Calculated properties

At the transition-state theory on PBE0-D3(BJ) with Lindemann falloff level, the gas-phase reaction Cu(acac)2 → Cu(acac)(CH3) + CH3C(O)CHCO (acac: acetylacetonate) (remark: the same calculation in ωB97M-V missed its lab check on main-group rates; the saddle lies below the separated products; a bond opens before this saddle, over an unknown barrier) shows an upper-limit log10 k (k in s⁻¹) at 300 °C with 100 Pa of N2 as bath gas of -7.0.

At the rev-vdW-DF2 level, an ordered monolayer of the phosphonic acid C12H24F3O3P (R-PO(OH)2 → RPO3H* + H*, R = 12,12,12-trifluorododecyl, H* on a surface anion) on bare α-Al2O3(0001) (3.83 molecules per nm², 3 per cell) (remark: includes a rearrangement of the surface) shows a number of tail bonds in the gauche conformation of 0 per cell, an average number of molecule–surface bonds of 2 per molecule and an avg. bond length, adsorbate O to substrate Al of 1.86 Å.

At the HSE06 on r²SCAN geometries level, beryllium-doped GaAs (F-43m) with a dopant concentration of 6.9×10²⁰ atoms/cm³ (3.12% of the gallium replaced) (periodic array of neutral dopants, at the undoped r2SCAN lattice, no spin-orbit coupling) (remark: not checked against measurements) shows a L-valley energy relative to the conduction band minimum in the undoped host of 0.411 eV and a L-valley energy relative to the conduction band edge (doped minus undoped) of -0.016 eV.

At the HSE06 on r²SCAN geometries level, an In atom (bonded to 4 O; to 5 O without the defect; 2.60 Å from the defect) at an O vacancy (charge 0; the missing O was bonded to 3 In and 1 Ga; nearest metals In at 1.7 Å, Ga at 1.8 Å, In at 2.4 Å, In at 2.6 Å and Zn at 3.3 Å) in underdense amorphous InGaZnO4 of density 5.53 g/cm³ (remark: such values missed their lab check, which had only other elements; a learned potential made the glass; the sign means little, as η is near 1) shows a C_Q(¹¹⁵In) of -195 MHz.